First-principles data

r2SCAN+rVV10 predicts that NaAgInCl₆ in #149 has a formation energy of -1.29 eV/atom.